First-principles data

With r2SCAN meta-GGA, we obtain for indium impurity atoms dissolved in niobium(III) nitride [P-6m2, No. 187] (rich limits from the elemental reference phases or the onset of spontaneous vacancy formation, neglecting secondary compound phases) (remark: this method missed its lab check) a Nb-rich equilibrium activation enthalpy of diffusion via V_Nb, with its most stable site as the zero of energy of 6.25 eV, an equilibrium Ea for N-vacancy-assisted diffusion from the ground-state site, Nb-rich of 9.48 eV, an equilibrium Ea for Nb-vacancy-assisted diffusion from the ground-state site, N-rich of 3.59 eV and a N-rich equilibrium activation enthalpy of diffusion via V_N, with its most stable site as the zero of energy of 17.45 eV.